| Formula | Case | Functional | Remark | E_LUMO of the reacted slab vs. vacuum (any gas-phase product removed) [eV] |
|---|---|---|---|---|
| OH-terminated α-cristobalite SiO2(101) with 4.9 OH nm⁻² as single silanols | reaction In-O-H* + Zr(NMe2)4 → In-O-Zr(NMe2)3* + HNMe2 (next cycle's ligand exchange; following O-H* + InMe3 → O-InMe2* + CH4 and then O-InMe2* + H2O → O-InMe(OH)* + CH4 and then O-InMe(OH)* + H2O → O-In(OH)2* + CH4; the grafted In is bonded to one O and one OH of the surface), 1.63 nm² supercell | HSE06-D3(BJ)//r²SCAN+rVV10 | the starting surface has a lower form | -1.22 |